Computed values

| Crystal | System | Method | Net Bader charge on the adsorbate [e] | Work function change on adsorption [eV] | Highest harmonic wavenumber of the adsorbate [cm-1] |
|---|---|---|---|---|---|
| N₂H₄ on CH₂CHCH₂-precovered Ir(211) (1.8 CH₂CHCH₂/nm²) | 1.09 nm² cell | rev-vdW-DF2 | 0.25 | -0.89 | 3400 |
| N₂O on acac-precovered Rh(111) (1.9 acac/nm²) | 1.57 nm² cell, acac: acetylacetonate | rev-vdW-DF2 | -0.66 | 0.20 | 1532 |